[LAK on r²SCAN geometries] non-crystalline InGaZnO₄ formed by cooling at 270 kelvin per picosecond, O atom (neighbours Ga at 1.87 Å (which has 4 O), Zn at 1.94 Å (3 O), In at 2.11 Å (4 O); 2.48 Å from the defect) at an O vacancy holding one H (charge 0; as H on metal; the missing O was bonded to 2 In and 2 Zn; nearest metals Zn at 1.7 Å, Zn at 1.7 Å, In at 2.7 Å, Ga at 3.0 Å and In at 3.2 Å) (remark: not checked against measurements; a learned potential made the glass; the structure isn't a minimum in HSE06; it may ionize in a larger cell; this form is never the stable one in HSE06): contact hyperfine parameter for O-17 = -52.1 MHz, ¹⁷O hyperfine coupling A_xx (smallest-magnitude principal value) = -40.4 MHz, ¹⁷O hyperfine coupling A_yy (intermediate-magnitude principal value) = -40.6 MHz, ¹⁷O hyperfine tensor eigenvalue of greatest magnitude = -75.4 MHz
[HSE06 (partly with r²SCAN force constants) + T-matrix and Boltzmann transport] cubic boron arsenide, point defect W_B, 1×10²⁰ cm⁻³ defects in the -1 charge state, W displaced on relaxation into an interstitial–vacancy-like pair, without phonon–carrier scattering (remark: the same calculation in r2SCAN missed its lab check on dopants that give free carriers; rough, as its electronic state depends on the k-points; rough, as it relaxed to another structure than r2SCAN's; that move may be an artifact of one k-point): average phonon-defect scattering rate at 1.5 THz = 2.9 ns⁻¹, average phonon-defect scattering rate at 2 THz = 13 ns⁻¹, average phonon-defect scattering rate at 3 THz = 230 ns⁻¹, average phonon-defect scattering rate at 4 THz = 250 ns⁻¹, average phonon-defect scattering rate at 6 THz = 170 ns⁻¹, average phonon-defect scattering rate at 8 THz = 150 ns⁻¹